Simulation summary

[HSE06] LaSiBO5 (P31), hydrogen interstitial defect: trap level Et − Ev (+/-) = 4.16 eV, trap depth Ec − Et (+/-) = 3.02 eV